Calculated properties

* CeSF in P6_3/mmc, no. 194: TM near-Fermi-level density of states (DOS, window half-width ≈ 0.2 eV) 1.277 states/eV per atom, DOS spin polarization near E_F 98.67 %, maximum local spin moment 0.956 μB
* Ir2Rh3Ag in P3m1, no. 156: SCAN+rVV10 near-Fermi-level density of states (DOS, window half-width ≈ 0.2 eV) 1.087 states/eV per atom
* Cr3Ir in Pm-3n, -1.5% biaxial strain in the (001) plane: DFT (PBEsol) near-Fermi-level density of states (DOS, window half-width ≈ 0.2 eV) 1.437 states/eV per atom, E_strained − E_unstrained 10.56 meV per atom, average in-plane normal stress (+ tensile, − compressive) -8.857 GPa
* PbGeSi in P-3m1, no. 164, biaxially strained by +2.4% in the (0001) plane: DFT-LDA near-Fermi-level density of states (DOS, window half-width ≈ 0.2 eV) 0.512 states/eV per atom
* SnSi5C2 in Pmm2, no. 25, +5.4% [010]/[100] shear strain: sX-LDA near-Fermi-level density of states (DOS, window half-width ≈ 0.2 eV) 0.247 states/eV per atom
* Ta4Re in I4/m, no. 87: TM near-Fermi-level density of states (DOS, window half-width ≈ 0.2 eV) 0.803 states/eV per atom
* PdGeSe4 in P2/m, no. 10, biaxially strained by +1% in the (100) plane: r2SCAN-L near-Fermi-level density of states (DOS, window half-width ≈ 0.2 eV) 0.167 states/eV per atom
* SrCuAsF in P4/nmm, no. 129: DFT (PBEsol) near-Fermi-level density of states (DOS, window half-width ≈ 0.2 eV) 0.364 states/eV per atom, arithmetic mean of the Voigt and Reuss shear moduli 31.79 GPa, VRH-averaged elastic modulus E 82.40 GPa, c11 126.0 GPa, c12 37.48 GPa, c13 53.26 GPa
* A15 V3Ir: DFT (r2SCAN) near-Fermi-level density of states (DOS, window half-width ≈ 0.2 eV) 0.508 states/eV per atom
* Mo2Al3 in I4/mmm, no. 139, biaxially strained by -2.4% in the (001) plane: hybrid DFT (HSE06) near-Fermi-level density of states (DOS, window half-width ≈ 0.2 eV) 0.358 states/eV per atom, average in-plane normal stress (+ tensile, − compressive) -7.659 GPa
* KYNb2O6 in I-42m: LAK near-Fermi-level density of states (DOS, window half-width ≈ 0.2 eV) 0.393 states/eV per atom
* Ta7Ni in I4/mmm: DFT (PBEsol) near-Fermi-level density of states (DOS, window half-width ≈ 0.2 eV) 0.735 states/eV per atom
* Cu2O in P4_2/mnm, no. 136: hybrid DFT (HSE06) near-Fermi-level density of states (DOS, window half-width ≈ 0.2 eV) 0.017 states/eV per atom
* Mo4W5 in C2/m, -2% biaxial strain in the (001) plane: TM near-Fermi-level density of states (DOS, window half-width ≈ 0.2 eV) 0.501 states/eV per atom
* MnP-type WP: DFT (PBEsol) near-Fermi-level density of states (DOS, window half-width ≈ 0.2 eV) 0.403 states/eV per atom
* Pt2PbSi2 in P6_3/mmc, no. 194: DFT (r2SCAN) near-Fermi-level density of states (DOS, window half-width ≈ 0.2 eV) 0.320 states/eV per atom
* Sr6IrO in P-31m, no. 162, uniaxial strain ε = +1.6% along [0001]: hybrid DFT (HSE06) near-Fermi-level density of states (DOS, window half-width ≈ 0.2 eV) 0.571 states/eV per atom, E_strained − E_unstrained 1.992 meV per atom, uniaxial stress (+ tensile, − compressive) 0.933 GPa
* Ni5GeS2 in I4/mmm: rev-vdW-DF2 near-Fermi-level density of states (DOS, window half-width ≈ 0.2 eV) 0.625 states/eV per atom
* Zr3MoRu2Si3 in Amm2, no. 38, uniaxial strain ε = -0.5% along [001]: optB88-vdW (remark: doubtful: the average over energy may be far from the value at the Fermi level itself, and can even change the other way) near-Fermi-level density of states (DOS, window half-width ≈ 0.2 eV) 0.361 states/eV per atom
* FeCo3Ni3 in Cm: HISS near-Fermi-level density of states (DOS, window half-width ≈ 0.2 eV) 0.259 states/eV per atom, DOS spin polarization near E_F -22.85 %, maximum local spin moment 3.292 μB
* TiPtGe in P4/nmm, no. 129, (001)-plane biaxial strain: +2.25%, cell clamped out of plane: DFT-LDA near-Fermi-level density of states (DOS, window half-width ≈ 0.2 eV) 0.366 states/eV per atom
* AlB2 in P6/mmm, no. 191, ε = +3% along [11-20], all other strain components zero: v2-sregTM near-Fermi-level density of states (DOS, window half-width ≈ 0.2 eV) 0.122 states/eV per atom
* CaCoNiGe2 in P4_2/mmc, no. 131: HSE12 near-Fermi-level density of states (DOS, window half-width ≈ 0.2 eV) 0.342 states/eV per atom, DOS spin polarization near E_F 4.94 %, maximum local spin moment 1.823 μB
* Co2Pt5Ni3 in C2/m, no. 12: r2SCAN-L near-Fermi-level density of states (DOS, window half-width ≈ 0.2 eV) 1.056 states/eV per atom, DOS spin polarization near E_F -58.65 %, maximum local spin moment 1.957 μB